rMS-RPBEl run on Ge2SeTe, sheet (remark: doubtful) finished: average electron effective mass = 0.33 m_0
LMBJ run on LiGaMn2O6 (R3), magnetic ordering: ferromagnetic finished: average electron effective mass = 1.05 m_0
optB86b-vdW run on Ti6Ga2Se (Fm-3m) (remark: doubtful: the gap is so narrow that the bands may be inverted) finished: average electron effective mass = 1.11 m_0
r2SCAN+D3(BJ) run on C7H8Se (P21) finished: average electron effective mass = 1.59 m_0
DFT-HSE06 run on H2Ca2O3 (P-3m1), +1.6% [11-20] uniaxial strain finished: average electron effective mass = 0.50 m_0
mBEEF run on CdPbCl6 (R-3) finished: average electron effective mass = 0.65 m_0
HSEsol run on WO3 (Pbcn), -1% isotropic strain within the (001) plane finished: average electron effective mass = 0.40 m_0; vs experimental value: unstrained WO3 (P21/c): electron mass 0.9 m_e (298 K, approximate value)
DFT-r2SCAN run on BaCdTiSe4 (P21/m), +2% isotropic strain within the (100) plane (remark: doubtful) finished: average electron effective mass = 1.60 m_0
DFT-PBEsol run on MgCd3ZnS3Se2 (P1), P1 order with 47% unlike pairs (remark: doubtful: it relaxed to a cell whose proportions differ from the given one's by over 8%) finished: average electron effective mass = 0.13 m_0
r2SCAN+D3(BJ) run on Hf3Br2Cl4 (P3m1) finished: average electron effective mass = 0.61 m_0
rVV10 run on C14H12Cl6Si2 (P-1), +1% biaxial strain in the (001) plane finished: average electron effective mass = 2.06 m_0
DFT (LDA) run on Ba2InGaO5 (Cm), -0.5% isotropic strain within the (001) plane finished: average electron effective mass = 0.31 m_0